Ag2Au9Pd (P4/mmm, No. 123) | r²SCAN+SOC | density of states within about 0.4 eV of the Fermi level: 0.288 states/eV per atom